Calculated properties

* ZnIn₂SnN₄ in Pmn2₁, orthorhombic: r2SCAN meta-GGA density ρ 6.72 g/cc, ΔE vs. competing phases 6 meV/atom, atomization energy per atom 3.67 eV per atom
* Ba5Sb3Br in P63/mcm: r2SCAN+rVV10 density ρ 5.39 g/cc, ΔE vs. competing phases -22 meV/atom, atomization energy per atom 3.91 eV per atom